First-principles data

According to DFT (r2SCAN), Y3CuGa2Al3 in P-62m has a (ρλ)_max (worst transport axis) of 27.3 ×10⁻¹⁶ Ω m².
At the DFT (r2SCAN) level, Mo2Pd3Pt in #25 shows a reflectance at a wavelength of 450 nm of 64 %, a reflectance at a wavelength of 550 nm of 60 %, a reflectance at a wavelength of 633 nm of 60 % and a reflectance at a wavelength of 650 nm of 60 %.
According to DFT (r2SCAN), Zr5C4O in #71 has a second-order elastic constant C11 of 450 GPa, a second-order elastic constant C12 of 102 GPa, a second-order elastic constant C13 of 122 GPa, a second-order elastic constant C22 of 482 GPa, a second-order elastic constant C23 of 109 GPa and a second-order elastic constant C33 of 424 GPa.
At the DFT (r2SCAN) level, FeAgAl2 in P4/mmm shows a shortest Fe–Al bond length of 2.49 angstrom and a shortest Ag–Al bond length of 2.79 angstrom.
At the DFT (r2SCAN) level, Sr2InGe2 in P4/mbm shows an interband imaginary permittivity ε″ at 3 eV of 9.6 and an interband imaginary permittivity ε″ at 5 eV of 5.7.
At the r²SCAN shifted to the HSE06 gap level, CaBi2TiO6 in R3 shows an energy at which direct absorption first reaches 1 per micrometre of 4.16 eV, a calculated excess of the optical onset over the energy gap of 0.06 eV, an energy at which direct absorption first reaches 10 per micrometre of 4.17 eV, a direct absorption coefficient at 589 nm of 0.00 per μm and a theoretical maximum power conversion efficiency of a 0.5 μm thick solar cell from direct absorption of 0.0 %.
According to DFT (r2SCAN), CsUVO6 in #14 has a V-site V_zz of 1.20 ×10²¹ V/m², a η of the EFG at V of 0.79, a magnitude of the V quadrupole coupling constant of 1.51 MHz and a maximum vanadium nuclear quadrupole resonance (NQR) frequency of 0.302 MHz.
At the DFT (r2SCAN) level, TaNiRh2 in #123 shows an interband imaginary permittivity ε″ at 3 eV of 31 and an interband imaginary permittivity ε″ at 5 eV of 9.7.